Calculated properties

When the (331) surface of cubic Ti2TcOs (Fm-3m, No. 225) is calculated with DFT (r2SCAN), the surface energy is 3.1 J/m^2.
We ran r²SCAN+rVV10 on the (100) surface of cubic LiSc3O4 (Pm-3m, No. 221) and found that its surface energy is 1.4 J/m^2.
We ran DFT (r2SCAN) on the (02-21) surface of Ba2TiVS6 (P-3m1) and found that its surface energy is 0.4 J/m^2.
When the (10-10) surface of hexagonal Ta2SiC (P63/mmc, No. 194) is calculated with DFT (r2SCAN), the surface energy is 2.1 J/m^2.
When the (101) surface of tetragonal AcSnO (P4/nmm, No. 129) is calculated with DFT (r2SCAN), the surface energy is 0.6 J/m^2.
When the (01-12) surface of LiCa2Pd3 (R-3m) is calculated with DFT (r2SCAN), the surface energy is 0.9 J/m^2.
When the (130) surface of Hf3CuN (Cmcm) is calculated with DFT (r2SCAN), the surface energy is 2.0 J/m^2.
We ran DFT (r2SCAN) on the (120) surface of orthorhombic Zr6C2O (Pnnm, No. 58) and found that its surface energy is 1.9 J/m^2.
When the (111) surface of cubic NiGaAl (F-43m, No. 216) (spin polarisation off) is calculated with DFT-PBEsol, the surface energy is 1.4 J/m^2.
When the (110) surface of tetragonal TmHfN2 (P4/mmm, No. 123) is calculated with DFT (r2SCAN), the surface energy is 1.4 J/m^2.
When the (100) surface of tetragonal V5Ge3 (I4/mcm, No. 140) is calculated with DFT (r2SCAN), the surface energy is 2.1 J/m^2.
When the (102) surface of tetragonal CsZn4As3 (P4/mmm, No. 123) is calculated with DFT (r2SCAN), the surface energy is 0.3 J/m^2.
When the (011) surface of Ba2Ru7O18 (P-1) is calculated with DFT (r2SCAN), the surface energy is 1.0 J/m^2.
We ran DFT (r2SCAN) on the (100) surface of FeIrO4 (Cmmm) and found that its surface energy is 0.8 J/m^2.
We ran DFT (r2SCAN) on the (210) surface of ZrTiIr (Pnma) and found that its surface energy is 2.1 J/m^2.
We ran DFT (r2SCAN) on the (120) surface of Cu8Ga7AsO16 (C2/m) and found that its surface energy is 0.6 J/m^2.